When interstitial molecular N2 in amorphous InGaZnO4 (adjacent to a void, where the charge 0 state is an N2 molecule with no metal bound to either N, Fermi energy at the conduction band edge, relative to gaseous N2) is calculated with r²SCAN (remark: a learned potential made the glass; not checked against measurements; without dispersion; one site in one model), the formation energy (charge 0) is -0.01 eV.
We ran rev-vdW-DF2 on the reaction CH3C(C)CHC(CH3)CHO* → CH3C(C)CC(CH3)CHO* + H* on Ru(10-11) (remark: not checked against measurements) and found that its reaction energy (each species adsorbed separately) is -0.27 eV.
We ran CCSD(T)//PBE0-D3(BJ) on the gas-phase reaction InCl2(OSiMe3) → InCl2 + OSiMe3 (remark: not checked against measurements) and found that its bond dissociation enthalpy at 298 K is 369.7 kJ/mol.
When a surface Si atom (bonded to 3 Co and 2 Si, and to S of the adsorbate; level with the adsorbate-free surface's top heavy atom) beside intact adsorbed COS on bare CoSi2(111), ending in a Si-Co-Si trilayer (coverage 0.91 per nm²) is calculated with PBEsol ΔSCF on r²SCAN+rVV10 geometries (remark: its lab check passed, but had no case like this; at best metastable, as a reacted form is lower), the core-level Si 2p3/2 binding energy (from the Fermi level, calibrated to one measured line) is 99.64 eV and the core-level Si 2p3/2 binding-energy shift (relative to the substrate's own line) is 0.06 eV.
When the elementary step CH* -> C* + H* on the Rh(211) surface is calculated with optB88-vdW//rev-vdW-DF2 (remark: not checked against measurements), the reaction energy (each species adsorbed separately) is -0.09 eV.
When Heusler Ni2HfAl [Fm-3m] is calculated with PBEsol + Boltzmann transport with electron-phonon scattering (remark: the same calculation in r2SCAN missed its lab check on Hall coefficients for a constant mean free path; may not be converged), the ordinary weak-field Hall coefficient at 295 K (negative if electron-like) is -0.138 ×10⁻¹⁰ m³/C and the phonon-limited Hall mobility at 295 K is 0.39 cm²/(V s).
When a surface Al atom (bonded to 6 Ru and 4 Al, and to Si of the adsorbate; 0.1 Å above the adsorbate-free surface's top heavy atom) beside intact adsorbed SiI4 on bare RuAl(110) (coverage 1.00 per nm²) is calculated with r²SCAN on r²SCAN+rVV10 geometries (remark: at best metastable, as a reacted form is lower), the Bader charge of Al (ground state) is 1.77 e and the Bader charge of Al (with the core hole, counting its charge) is 0.30 e.
We ran PBEsol on an O atom in an interstitial site at the Σ5 (210) symmetric tilt grain boundary with tilt axis [001] in fluorite NiSi2 (solute coverage of one atom per 1.30 nm²) (remark: not checked against measurements; the cut leaves faces that lie above the crystal's plain ones) and found that its Rice-Wang change in the work of separation per solute atom (negative if embrittling) (solute left where the cleavage finds it) is -0.54 eV.